formula  space group  case  method  remark  result
Ba$_3$NiON$_2$  #123  -  r2SCAN  -  shortest Ni–N bond length 1.74 angstrom; shortest Ba–O bond length 2.69 angstrom; shortest Ba–N bond length 2.84 angstrom
Pt3Bi2S2  I213  electrons  r²SCAN + SOC  The undoped crystal's own electrons and holes change the coefficient by 10 μV/K or more up to 10²¹ per cm³ at 300 K, up to 10²¹ at 600 K and up to 10²¹ at 900 K, and the second set's often at heavier doping and lower temperature too. Those values hang on the overlap, and on giving electrons and holes the same relaxation time. r2SCAN can close a real gap  thermoelectric power (TEP) at 300 K with doping of 1e+18 per cubic centimetre -11 μV/K; thermoelectric power (TEP) at 300 K with doping of 1e+19 per cubic centimetre -11 μV/K; thermoelectric power (TEP) at 300 K with doping of 1e+20 per cubic centimetre -11 μV/K; thermoelectric power (TEP) at 300 K with doping of 1e+21 per cubic centimetre -6 μV/K
Na$_4$MgSi$_2$Se$_6$  #5  -  r2SCAN  -  E$_f$ -1.13 eV/atom
ludwigite-type Ni$_2$AlO$_2$(BO$_3$)  -  -  r²SCAN+U and HSE06  -  total (electronic + ionic) dielectric constant 8.4